We ran GGA-PBEsol on SrTiO3 with the perovskite structure ((001) film at -3% biaxial strain, space group I4cm, pseudocubic axes a ≤ b, single domain at 0 K and fixed strain) (remark: the same calculation in r2SCAN+rVV10 missed its lab check; the cell is polar, so this may be a frozen ferroelectric's response; r2SCAN+rVV10 missed a lab check of how strain shifts anatase's soft mode; omits the quantum motion that keeps real SrTiO3 non-polar) and found that its polarization induced by 1 MV/cm (normal to the film, in the softer sense) is 3.36 μC/cm² and its energy density stored at 1 MV/cm (normal to the film, in the softer sense) is 1.71 J/cm³.

When BaTiO3 with the perovskite structure ((110) film at 0% biaxial strain, space group R3m, pseudocubic axes a ≤ b, single domain at 0 K and fixed strain) is calculated with r2SCAN+rVV10 with PBEsol's Born charges and ε∞ (remark: this method missed its lab check; the cell is polar, so this may be a frozen ferroelectric's response; r2SCAN+rVV10 missed a lab check of how strain shifts anatase's soft mode), the polarization induced by 1 MV/cm (normal to the film, in the softer sense) is 3.53 μC/cm² and the energy density stored at 1 MV/cm (normal to the film, in the softer sense) is 1.80 J/cm³.

We ran GGA-PBEsol on TiO2 in the rutile structure with Al on 2 of the Ti sites and 1 O site left vacant in 16 formula units (lowest arrangement found, (101) film clamped to the lattice of SnO2, space group P1, the ideal rutile cell's axes, single domain at 0 K and fixed strain) (remark: the same calculation in r2SCAN+rVV10 missed its lab check; the rutile cell can't hold a distortion that may lower it; for one orientation of the dopants; the cell is polar, so this may be a frozen ferroelectric's response; r2SCAN+rVV10 missed a lab check of how strain shifts anatase's soft mode; undoped rutile TiO2 comes out much too soft) and found that its polarization induced by 1 MV/cm (normal to the film, in the softer sense) is 7.39 μC/cm² and its energy density stored at 1 MV/cm (normal to the film, in the softer sense) is 3.73 J/cm³.

We ran LDA on a rutile TiO2 supercell (8 formula units) with 1 Al and 1 Ta substituting for Ti atoms (lowest arrangement found, (001) film at 0% biaxial strain, space group Cm, the ideal rutile cell's axes a ≤ b, single domain at 0 K and fixed strain) (remark: the same calculation in r2SCAN+rVV10 missed its lab check; the cell is polar, so this may be a frozen ferroelectric's response; r2SCAN+rVV10 missed a lab check of how strain shifts anatase's soft mode; undoped rutile TiO2 comes out much too soft) and found that its polarization induced by 1 MV/cm (normal to the film, in the softer sense) is 8.08 μC/cm² and its energy density stored at 1 MV/cm (normal to the film, in the softer sense) is 4.04 J/cm³.

We ran r2SCAN+rVV10 with PBEsol's Born charges and ε∞ on (La, Al) co-substituted perovskite SrTiO3 (1 La on Sr sites and 1 Al on Ti sites per 4 formula units) (lowest arrangement found, (111) film at 0% biaxial strain, space group P1, pseudocubic axes a ≤ b ≤ c, single domain at 0 K and fixed strain) (remark: this method missed its lab check; functionals disagree on how polar it is; for one orientation of the dopants; r2SCAN+rVV10 missed a lab check of how strain shifts anatase's soft mode; omits the quantum motion that keeps real SrTiO3 non-polar) and found that its polarization induced by 1 MV/cm (normal to the film, in the softer sense) is 9.31 μC/cm² and its energy density stored at 1 MV/cm (normal to the film, in the softer sense) is 4.07 J/cm³.

When perovskite CaTiO3 ((111) film at +2% biaxial strain, space group Pc, pseudocubic axes a ≤ b ≤ c, single domain at 0 K and fixed strain) is calculated with r2SCAN+rVV10 with PBEsol's Born charges and ε∞ (remark: this method missed its lab check; seems to include a switch that may be irreversible; the cell is polar, so this may be a frozen ferroelectric's response; r2SCAN+rVV10 missed a lab check of how strain shifts anatase's soft mode; r2SCAN+rVV10 overestimates undoped CaTiO3's permittivity), the polarization induced by 1 MV/cm (normal to the film, in the softer sense) is 24.89 μC/cm² and the energy density stored at 1 MV/cm (normal to the film, in the softer sense) is 11.09 J/cm³.

When TiO2 in the rutile structure with Ga on 2 of the Ti sites and 1 O site left vacant in 8 formula units (lowest arrangement found, (101) film clamped to the lattice of RuO2, space group P1, the ideal rutile cell's axes, single domain at 0 K and fixed strain) is calculated with GGA-PBEsol (remark: the same calculation in r2SCAN+rVV10 missed its lab check; for one orientation of the dopants; r2SCAN+rVV10 missed a lab check of how strain shifts anatase's soft mode; undoped rutile TiO2 comes out much too soft), the polarization induced by 1 MV/cm (normal to the film, in the softer sense) is 8.24 μC/cm² and the energy density stored at 1 MV/cm (normal to the film, in the softer sense) is 4.23 J/cm³.

When SrTiO3 with the perovskite structure ((111) film clamped to the lattice of SrIrO3, space group Cc, pseudocubic axes a ≤ b ≤ c, single domain at 0 K and fixed strain) is calculated with r2SCAN+rVV10 with PBEsol's Born charges and ε∞ (remark: this method missed its lab check; functionals disagree on how polar it is; seems to include a switch that may be irreversible; the cell is polar, so this may be a frozen ferroelectric's response; r2SCAN+rVV10 missed a lab check of how strain shifts anatase's soft mode; omits the quantum motion that keeps real SrTiO3 non-polar), the polarization induced by 1 MV/cm (normal to the film, in the softer sense) is 35.11 μC/cm² and the energy density stored at 1 MV/cm (normal to the film, in the softer sense) is 6.85 J/cm³.

We ran GGA-PBEsol on rutile TiO2 with 1 Ti replaced by Sn in a supercell of 8 formula units ((110) film clamped to the lattice of RuO2, space group Cm, the ideal rutile cell's axes a ≤ b, single domain at 0 K and fixed strain) (remark: the same calculation in r2SCAN+rVV10 missed its lab check; functionals disagree on whether it's polar; seems to include a switch that may be irreversible; the cell is polar, so this may be a frozen ferroelectric's response; r2SCAN+rVV10 missed a lab check of how strain shifts anatase's soft mode; undoped rutile TiO2 comes out much too soft) and found that its polarization induced by 1 MV/cm (normal to the film, in the softer sense) is 19.33 μC/cm² and its energy density stored at 1 MV/cm (normal to the film, in the softer sense) is 6.60 J/cm³.

When perovskite SrTiO3 with 4 Ba for Sr in 8 formula units (one quasi-random cell, (111) film at +2% biaxial strain, space group Cc, pseudocubic axes a ≤ b ≤ c, single domain at 0 K and fixed strain) is calculated with GGA-PBEsol (remark: the same calculation in r2SCAN+rVV10 missed its lab check; for one orientation of the dopants; the cell is polar, so this may be a frozen ferroelectric's response; r2SCAN+rVV10 missed a lab check of how strain shifts anatase's soft mode; omits the quantum motion that keeps real SrTiO3 non-polar), the polarization induced by 1 MV/cm (normal to the film, in the softer sense) is 5.11 μC/cm² and the energy density stored at 1 MV/cm (normal to the film, in the softer sense) is 2.55 J/cm³.

We ran GGA-PBEsol on Ruddlesden-Popper-type Sr5Ti4O13 ((001) film at +0.5% biaxial strain, space group Cc, the ideal Ruddlesden-Popper cell's axes a ≤ b, single domain at 0 K and fixed strain) (remark: the same calculation in r2SCAN+rVV10 missed its lab check; functionals disagree on whether it's polar; the cell is polar, so this may be a frozen ferroelectric's response; r2SCAN+rVV10 missed a lab check of how strain shifts anatase's soft mode) and found that its polarization induced by 1 MV/cm (normal to the film, in the softer sense) is 4.08 μC/cm² and its energy density stored at 1 MV/cm (normal to the film, in the softer sense) is 2.04 J/cm³.

When TiO2 in the rutile structure with Ga on 2 of the Ti sites and 1 O site left vacant in 8 formula units (lowest arrangement found, (101) film clamped to the lattice of SnO2, space group P1, the ideal rutile cell's axes, single domain at 0 K and fixed strain) is calculated with GGA-PBEsol (remark: the same calculation in r2SCAN+rVV10 missed its lab check; for one orientation of the dopants; the cell is polar, so this may be a frozen ferroelectric's response; r2SCAN+rVV10 missed a lab check of how strain shifts anatase's soft mode; undoped rutile TiO2 comes out much too soft), the polarization induced by 1 MV/cm (normal to the film, in the softer sense) is 5.08 μC/cm² and the energy density stored at 1 MV/cm (normal to the film, in the softer sense) is 2.61 J/cm³.

When rutile TiO2 with 2 Ga for Ti and 1 O vacancy in 8 formula units (lowest arrangement found, (110) film clamped to the lattice of IrO2, space group P1, the ideal rutile cell's axes a ≤ b, single domain at 0 K and fixed strain) is calculated with GGA-PBEsol (remark: the same calculation in r2SCAN+rVV10 missed its lab check; for one orientation of the dopants; the cell is polar, so this may be a frozen ferroelectric's response; r2SCAN+rVV10 missed a lab check of how strain shifts anatase's soft mode; undoped rutile TiO2 comes out much too soft), the polarization induced by 1 MV/cm (normal to the film, in the softer sense) is 9.37 μC/cm² and the energy density stored at 1 MV/cm (normal to the film, in the softer sense) is 5.28 J/cm³.

We ran LDA on anatase TiO2 with 1 Zr for Ti in 8 formula units ((101) film at 0% biaxial strain, space group P-42m, the ideal anatase cell's axes, single domain at 0 K and fixed strain) (remark: the same calculation in r2SCAN+rVV10 missed its lab check; r2SCAN+rVV10 missed a lab check of how strain shifts anatase's soft mode) and found that its polarization induced by 1 MV/cm (normal to the film, in the softer sense) is 5.02 μC/cm² and its energy density stored at 1 MV/cm (normal to the film, in the softer sense) is 2.48 J/cm³.

We ran r2SCAN+rVV10 with PBEsol's Born charges and ε∞ on perovskite SrTiO3 with 1 Zr for Ti in 4 formula units ((001) film at +3% biaxial strain, space group P1, pseudocubic axes a ≤ b, single domain at 0 K and fixed strain) (remark: this method missed its lab check; for one orientation of the dopants; the cell is polar, so this may be a frozen ferroelectric's response; its symmetry isn't settled; r2SCAN+rVV10 missed a lab check of how strain shifts anatase's soft mode; omits the quantum motion that keeps real SrTiO3 non-polar) and found that its polarization induced by 1 MV/cm (normal to the film, in the softer sense) is 11.07 μC/cm² and its energy density stored at 1 MV/cm (normal to the film, in the softer sense) is 3.31 J/cm³.

We ran r2SCAN+rVV10 with PBEsol's Born charges and ε∞ on TiO2 in the rutile structure with Y on 2 of the Ti sites and 1 O site left vacant in 8 formula units (lowest arrangement found, (101) film clamped to the lattice of MoO2, space group P1, the ideal rutile cell's axes, single domain at 0 K and fixed strain) (remark: this method missed its lab check; r2SCAN+rVV10 missed a lab check of how strain shifts anatase's soft mode; undoped rutile TiO2 comes out much too soft) and found that its polarization induced by 1 MV/cm (normal to the film, in the softer sense) is 3.46 μC/cm² and its energy density stored at 1 MV/cm (normal to the film, in the softer sense) is 1.74 J/cm³.

When TiO2 in the rutile structure with Al on 2 of the Ti sites and 1 O site left vacant in 8 formula units (lowest arrangement found, (110) film clamped to the lattice of RuO2, space group Cm, the ideal rutile cell's axes a ≤ b, single domain at 0 K and fixed strain) is calculated with r2SCAN+rVV10 with PBEsol's Born charges and ε∞ (remark: this method missed its lab check; the cell is polar, so this may be a frozen ferroelectric's response; r2SCAN+rVV10 missed a lab check of how strain shifts anatase's soft mode; undoped rutile TiO2 comes out much too soft), the polarization induced by 1 MV/cm (normal to the film, in the softer sense) is 2.83 μC/cm² and the energy density stored at 1 MV/cm (normal to the film, in the softer sense) is 1.43 J/cm³.

When rutile TiO2 ((111) film at +3% biaxial strain, space group Cc, the ideal rutile cell's axes a ≤ b, single domain at 0 K and fixed strain) is calculated with GGA-PBEsol (remark: the same calculation in r2SCAN+rVV10 missed its lab check; functionals disagree on how polar it is; the cell is polar, so this may be a frozen ferroelectric's response; r2SCAN+rVV10 missed a lab check of how strain shifts anatase's soft mode; undoped rutile TiO2 comes out much too soft), the polarization induced by 1 MV/cm (normal to the film, in the softer sense) is 23.16 μC/cm² and the energy density stored at 1 MV/cm (normal to the film, in the softer sense) is 11.45 J/cm³.

When rock-salt MgO with 2 Be for Mg in 16 formula units (one quasi-random cell, (001) film clamped to the lattice of VN, space group P1, pseudocubic axes a ≤ b, single domain at 0 K and fixed strain) is calculated with GGA-PBEsol (remark: not checked against measurements; r2SCAN+rVV10 missed a lab check of how strain shifts anatase's soft mode; r2SCAN+rVV10 misses the rise in permittivity seen in real (Be,Mg)O films), the polarization induced by 1 MV/cm (normal to the film, in the softer sense) is 1.08 μC/cm² and the energy density stored at 1 MV/cm (normal to the film, in the softer sense) is 0.54 J/cm³.

We ran GGA-PBEsol on TiO2 in the rutile structure with La on 2 of the Ti sites and 1 O site left vacant in 8 formula units (lowest arrangement found, (001) film at -2% biaxial strain, space group P1, the ideal rutile cell's axes a ≤ b, single domain at 0 K and fixed strain) (remark: the same calculation in r2SCAN+rVV10 missed its lab check; the rutile cell is partly reconstructed; r2SCAN+rVV10 missed a lab check of how strain shifts anatase's soft mode; undoped rutile TiO2 comes out much too soft) and found that its polarization induced by 1 MV/cm (normal to the film, in the softer sense) is 2.34 μC/cm² and its energy density stored at 1 MV/cm (normal to the film, in the softer sense) is 1.17 J/cm³.

When TiO2 in the rutile structure with Al on 2 of the Ti sites and 1 O site left vacant in 16 formula units (lowest arrangement found, (100) film at 0% biaxial strain, space group Fmm2, the ideal rutile cell's axes, single domain at 0 K and fixed strain) is calculated with r2SCAN+rVV10 with PBEsol's Born charges and ε∞ (remark: this method missed its lab check; functionals give different space groups; the cell is polar, so this may be a frozen ferroelectric's response; r2SCAN+rVV10 missed a lab check of how strain shifts anatase's soft mode; undoped rutile TiO2 comes out much too soft), the polarization induced by 1 MV/cm (normal to the film, in the softer sense) is 8.22 μC/cm² and the energy density stored at 1 MV/cm (normal to the film, in the softer sense) is 3.95 J/cm³.

We ran GGA-PBEsol on rutile TiO2 with 1 Mg for Ti and 1 O vacancy in 8 formula units (lowest arrangement found, (001) film at 0% biaxial strain, space group Cm, the ideal rutile cell's axes a ≤ b, single domain at 0 K and fixed strain) (remark: the same calculation in r2SCAN+rVV10 missed its lab check; the cell is polar, so this may be a frozen ferroelectric's response; r2SCAN+rVV10 missed a lab check of how strain shifts anatase's soft mode; undoped rutile TiO2 comes out much too soft) and found that its polarization induced by 1 MV/cm (normal to the film, in the softer sense) is 10.66 μC/cm² and its energy density stored at 1 MV/cm (normal to the film, in the softer sense) is 4.98 J/cm³.

We ran r2SCAN+rVV10 with PBEsol's Born charges and ε∞ on TiO2 in the rutile structure with Al on 2 of the Ti sites and 1 O site left vacant in 8 formula units (lowest arrangement found, (100) film at -2% biaxial strain, space group P1, the ideal rutile cell's axes, single domain at 0 K and fixed strain) (remark: this method missed its lab check; r2SCAN+rVV10 missed a lab check of how strain shifts anatase's soft mode; undoped rutile TiO2 comes out much too soft) and found that its polarization induced by 1 MV/cm (normal to the film, in the softer sense) is 2.85 μC/cm² and its energy density stored at 1 MV/cm (normal to the film, in the softer sense) is 1.45 J/cm³.